1. TiN (titanium nitride) (Fm-3m, No. 225), (153) facet, unreconstructed, vicinal to N-ended (111), second lowest-energy edge termination in PBEsol at midway chemical potentials, whose least coordinated atom is N with 2 neighbours, stoichiometric: RPBE on rescaled PBEsol geometries (remark: not checked against measurements) work function 5.71 eV; vs measured: TiN (Fm-3m): work function 3.74 eV (approximate value)
2. gas-phase reaction MoI → Mo + I: a collision-limit estimate on CCSD(T)//PBE0-D3(BJ) (remark: not checked against measurements) log10 of an upper bound on the high-pressure rate constant in s⁻¹ (200 °C) -13.4, log10 of an upper bound on the high-pressure rate constant in s⁻¹ (300 °C) -8.6, log10 of an upper bound on the high-pressure rate constant in s⁻¹ (400 °C) -5.3
3. neutral Cl atom interacting with a neutral Cd atom in vacuum, lowest-energy electronic solution found: scalar-relativistic r2SCAN highest occupied orbital energy (2.2 Å apart) -5.74 eV
4. InGaZnO4 in a low-density amorphous state at 5.24 g/cm³, O atom (bonded to 1 Ga and 2 Zn; to 1 In, 1 Ga and 2 Zn without the defect; 3.09 Å from the defect) at interstitial H (charge -1; as a hydroxyl; nearest metals Zn at 2.4 Å, Zn at 2.5 Å, Zn at 2.6 Å, In at 3.1 Å and Ga at 3.3 Å): r2SCAN (remark: not checked against measurements; a learned potential made the glass; metals trap two of the electrons, and in HSE06 such forms are almost never as stable as charge +1; includes a lasting rearrangement of the glass; without the cell's charged background, about 0.2 eV higher per unit of positive charge; with the core hole its sign may differ) initial-state O 1s binding-energy shift (relative to its element's mean in the defect-free film) -0.56 eV, initial-state O 1s binding-energy shift (relative to the same atom without the defect) -0.70 eV
5. process CHFI2(g) + e⁻ → CHI2(g) + F⁺(g) + 2e⁻: CCSD(T)//ωB97X-D3(BJ) thermochemical threshold energy at 0 K 21.71 eV
6. CH2CO on Rh(211): r2SCAN+rVV10//rev-vdW-DF2 (remark: the same calculation in rev-vdW-DF2 missed its lab check on binding energies; the slab's lower magnetic state isn't used) harmonic free energy of adsorption at 10 Pa (200 °C) -1.10 eV, harmonic free energy of adsorption at 10 Pa (300 °C) -0.82 eV, harmonic free energy of adsorption at 10 Pa (400 °C) -0.54 eV
7. gas-phase dissociative ionization e⁻ + GaH2(OiPr) → GaH2⁺ + OiPr + 2 e⁻: CCSD(T)//ωB97X-D3(BJ) (remark: not checked against measurements) thermochemical threshold energy at 0 K 11.23 eV
8. amorphous Ga-Zn oxide (Ga:Zn = 1:2), 48 Zn atoms, defect-free, quenched sample 1: r2SCAN (remark: such values missed their lab check; a learned potential made the glass) mean size of the quadrupole coupling C_Q of ⁶⁷Zn (over all) 21.5 MHz, mean size of the quadrupole coupling C_Q of ⁶⁷Zn (over the 41 bonded to 4 O) 21.0 MHz, mean size of the quadrupole coupling C_Q of ⁶⁷Zn (over the 6 bonded to 5 O) 19.5 MHz
9. chlorine at the Σ13 (320) symmetric tilt boundary about the [001] axis in fcc copper, GB solute coverage = 1.45 atoms nm⁻²: RPBE (remark: the same calculation in r2SCAN missed its lab check) segregation energy from its most stable site in bulk Cu (negative if bound) (most stable site) -0.85 eV
10. the gas-phase reaction Ru(cyclo[CHCHCHCHN])(EtCp) + Si(OH)(NH2)3 → Ru(cyclo[CHCHCHCHN])(OSi(NH2)3) + EtCpH, second reactant: a molecular model of a silanol on nitride; surface modeled: silicon nitride; EtCpH: 1-ethylcyclopentadiene: r2SCAN-D4//ωB97X-D3(BJ) (remark: not checked against measurements; the new group bends back onto the metal, which a surface may not allow) reaction enthalpy at 298 K 188.6 kJ/mol
11. bare 2×2-reconstructed Si(111) containing adatoms and rest atoms, following hydrogen adsorption to 2.6 × 10¹⁴ cm⁻², reaction 1/2 H2(g) → H(surface), surface unit cell of 1.53 nm²: r2SCAN+rVV10 (remark: this method missed its lab check on metals; a rebuilt layer, which a real surface needn't reach) mean reaction energy (from zero up to this coverage) -1.05 eV, mean reaction energy (from 1.3 per nm² up to this coverage) -1.15 eV
12. Al vacancy on Al-terminated D513 Ni2Al3(10-10), unreconstructed surface, lowest-energy termination: RPBE + transition-state theory with r2SCAN vibrations (remark: the same calculation in r2SCAN missed its lab check on pure metals' adatoms) log10 of the defect's own diffusion coefficient in cm²/s at 300 °C (across [010]) -16.3, log10 of the surface mass-transport diffusivity δD in cm³/s at 100 °C (across [010], stoichiometric crystal) -40.9, log10 of the surface mass-transport diffusivity δD in cm³/s at 300 °C (across [010], stoichiometric crystal) -29.4, log10 of the surface mass-transport diffusivity δD in cm³/s at 400 °C (across [010], stoichiometric crystal) -26.2
13. interstitial O impurity at the asymmetric Σ75 grain boundary (3 -4 0)/(2 -11 10) of bcc Mo, misorientation angle 52.2°, rank 73 among 142 sites, lowest MLIP energy first, solute density 0.67 nm⁻²: LAK + Landauer transport (remark: the same calculation in r2SCAN missed its lab check on pure metals' clean boundaries) specific resistance added to the clean boundary's 0.055 fΩ m², specific resistance 1.05 fΩ m², mean electron reflection probability (incident from the (3 -4 0) grain) 54.9 %, mean electron reflection probability (incident from the (2 -11 10) grain) 54.1 %, Landauer conductance per area 0.5170 ×10¹⁵ S/m²
14. AlN in the flat-layer P6_3/mmc-type hexagonal structure (planarity imposed), with Mg on 16.7% and Hf on 16.7% of cation sites, stress-free, Al32Mg8Hf8N48 SQS supercell, one configuration: r2SCAN (remark: not checked against measurements) energy relative to the wurtzite phase 102.3 meV per formula unit
15. GeClI⁻ + I dissociation channel of electron attachment to an isolated GeClI2 molecule: PBE0-D3(BJ)//ωB97X-D3(BJ) (remark: not checked against measurements) thermochemical threshold energy at 0 K -0.62 eV
16. amorphous In-Ga-Zn oxide (In:Ga:Zn = 2:1:1), O atom (bonded to 3 In; 3.58 Å from the defect) at an O vacancy holding one H (charge +1; as H on metal; the missing O was bonded to 3 In and 1 Zn; nearest metals In at 1.9 Å, In at 2.2 Å, In at 2.3 Å, Ga at 3.5 Å and Zn at 3.5 Å): r2SCAN (remark: not checked against measurements; a learned potential made the glass; includes a lasting rearrangement of the glass; without the cell's charged background, about 0.2 eV higher per unit of positive charge; with the core hole its sign may differ) initial-state O 1s binding-energy shift (relative to its element's mean in the defect-free film) -0.18 eV, initial-state O 1s binding-energy shift (relative to the same atom without the defect) 0.15 eV